Simulation summary

r²SCAN predicts that CuGaAl₄Se₈ [P4̄2m, #111] has an energy of formation of -0.87 eV per atom.
r2SCAN+rVV10 predicts that Tl₂CuI₃ [Pnnm, #58] has an energy of formation of -0.56 eV per atom.